When Ru substituting for Mo in MoO3-II (P21/m) (1 in 8) is calculated with LDA (remark: doubtful: it includes the strain energy of another functional's geometry), the energy of substitution is 5.65 eV. When Ag incorporated on the Pd sublattice (Ag_Pd) in ZrPdAs (P63/mmc) (1 in 12) is calculated with MACE-MPA-0 (machine-learned potential), the energy of substitution is 1.59 eV. When Nb substituting for Ta in D022 TaPd3 (I4/mmm) (1 in 9) is calculated with vdW-DF3-opt2 (remark: doubtful: it includes the strain energy of another functional's geometry), the energy of substitution is 0.18 eV. We ran PET-MAD-S 1.6 (machine-learned potential) on Hg incorporated on the Al sublattice (Hg_Al) (4-fold site) in ScNiAl4 (P21/m) (1 in 16) and found that its energy of substitution is 1.24 eV.